Simulation summary

compound & space group & system & observed & theory & remark & result \\
\hline
PbSnCl$_{4}$ & No. 166 & ε$_{biax}$ = -1.2% in the (11$\bar{2}$0) plane & - & DFT-PBE & - & c 24.00 Å; D$_{calc}$ 4.541 g cm⁻³; mean nearest-neighbour distance 2.994 Å; min. Sn–1NN distance 2.982 Å; first-shell Sn bond distance (max.) 3.040 Å; strain perpendicular to the (11$\bar{2}$0) plane 1.432 % \\
MgZnSi$_{2}$O$_{6}$ & No. 146 & ε_[11$\bar{2}$0] = -2.4%, uniaxial & - & DFT-PBEsol & - & c 13.76 Å; D$_{calc}$ 4.551 g cm⁻³; mean nearest-neighbour distance 1.804 Å; min. Mg–1NN distance 1.984 Å; first-shell Mg bond distance (max.) 2.212 Å; mean strain normal to the load axis 0.665 % \\
ordered InAs$_{0.5}$Sb$_{0.5}$ & No. 115 & ε$_{biax}$ = -1.5% in the (100) plane & - & DFT-r2SCAN & - & c 6.243 Å; D$_{calc}$ 5.670 g cm⁻³; mean nearest-neighbour distance 2.694 Å; min. As–1NN distance 2.658 Å; first-shell As bond distance (max.) 2.677 Å; strain perpendicular to the (100) plane 1.118 % \\
PZT 50/50 & No. 99 & - & - & DFT-r2SCAN & doubtful & c 8.494 Å \\
HgBa$_{2}$CoO$_{4}$ & No. 123 & ε_[100] = -0.75%, uniaxial & - & DFT-PBEsol & - & c 9.933 Å; D$_{calc}$ 7.141 g cm⁻³; mean nearest-neighbour distance 2.144 Å; min. Co–1NN distance 1.862 Å; first-shell Co bond distance (max.) 1.880 Å; mean strain normal to the load axis 0.211 % \\
BaSrTi2O6 & P4/mmm & +1.5% biaxial strain in the (100) plane & - & DFT-PBEsol & - & c 7.987 Å; D$_{calc}$ 5.561 g cm⁻³; mean nearest-neighbour distance 2.132 Å; min. O–1NN distance 1.950 Å; first-shell O bond distance (max.) 2.039 Å; strain perpendicular to the (100) plane -0.949 % \\
Rh$_{3}$Si$_{2}$ & No. 164 & ε$_{biax}$ = +1.5% in the (10$\bar{1}$0) plane & - & DFT-PBEsol & - & c 5.147 Å; D$_{calc}$ 8.629 g cm⁻³; mean nearest-neighbour distance 2.381 Å; min. Rh–1NN distance 2.356 Å; first-shell Rh bond distance (max.) 2.903 Å; strain perpendicular to the (10$\bar{1}$0) plane -1.370 % \\
zeta-Nb$_{4}$C$_{3}$ & - & ε_[11$\bar{2}$0] = -1.5%, uniaxial & unstrained Nb4C3 (laitakarite type, R-3m): a = 3.14, c = 30.1 Å & DFT-PBEsol & doubtful: the cells may differ in a second way, such as a distortion that only some of them made, so their differences needn't come from the stated change & c 30.50 Å; D$_{calc}$ 7.970 g cm⁻³; mean nearest-neighbour distance 2.170 Å; min. Nb–1NN distance 2.137 Å; first-shell Nb bond distance (max.) 2.238 Å; mean strain normal to the load axis 0.410 % \\
Sc$_{3}$GaO$_{6}$ & No. 146 & ε_[1$\bar{1}$00] = +2.4%, uniaxial & - & DFT (LDA) & - & c 13.76 Å; D$_{calc}$ 4.588 g cm⁻³; mean nearest-neighbour distance 1.994 Å; min. Sc–1NN distance 2.016 Å; first-shell Sc bond distance (max.) 2.200 Å; mean strain normal to the load axis -0.829 % \\
Sr$_{2}$SnTiO$_{6}$ & No. 87 & ε$_{biax}$ = -1% in the (100) plane & - & DFT-PBEsol & - & c 7.949 Å; D$_{calc}$ 5.879 g cm⁻³; mean nearest-neighbour distance 2.080 Å; min. Ti–1NN distance 1.938 Å; first-shell Ti bond distance (max.) 1.954 Å; strain perpendicular to the (100) plane 0.755 % \\
ordered Cd$_{0.5}$Zn$_{0.5}$S & No. 156 & ε$_{biax}$ = +2.4% in the (10$\bar{1}$0) plane & - & DFT-r2SCAN & - & c 26.95 Å; D$_{calc}$ 4.377 g cm⁻³; mean nearest-neighbour distance 2.423 Å; min. Cd–1NN distance 2.522 Å; first-shell Cd bond distance (max.) 2.570 Å; strain perpendicular to the (10$\bar{1}$0) plane -2.326 % \\
rhombohedral germanium monotelluride & - & ε$_{biax}$ = -2.4% in the (10$\bar{1}$0) plane & unstrained GeTe (R3m): density 6.14 g/cm³; unstrained GeTe (rhombohedral, R3m): c = 10.67 Å (powder XRD refinement) & DFT-PBEsol & - & c 10.20 Å; D$_{calc}$ 6.493 g cm⁻³; mean nearest-neighbour distance 2.797 Å; min. Te–1NN distance 2.797 Å; first-shell Te bond distance (max.) 3.114 Å; strain perpendicular to the (10$\bar{1}$0) plane 3.224 % \\
TaSbF & No. 156 & - & - & PBE+D3(BJ) & doubtful & c 6.846 Å \\
Tl2Te5 & I4/m & +1.6% biaxial strain in the (110) plane & - & DFT-PBEsol & - & c 7.501 Å; D$_{calc}$ 7.260 g cm⁻³; mean nearest-neighbour distance 2.915 Å; min. Tl–1NN distance 2.898 Å; first-shell Tl bond distance (max.) 2.904 Å; strain perpendicular to the (110) plane -0.651 % \\
silicon dioxide & No. 82 & ε$_{biax}$ = -1.5% in the (110) plane & unstrained SiO2 (hexagonal quartz-like): density 2.65 g/cm³ & DFT-PBE & - & c 5.010 Å; D$_{calc}$ 2.063 g cm⁻³; mean nearest-neighbour distance 1.623 Å; min. O–1NN distance 1.621 Å; first-shell O bond distance (max.) 1.629 Å; strain perpendicular to the (110) plane 0.251 % \\
Mn2Cu3 & I4/mmm & -1% uniaxial strain along [100] & - & DFT-PBEsol & - & c 13.65 Å; D$_{calc}$ 8.130 g cm⁻³; mean nearest-neighbour distance 2.511 Å; min. Mn–1NN distance 2.516 Å; first-shell Mn bond distance (max.) 3.030 Å; mean strain normal to the load axis 0.491 % \\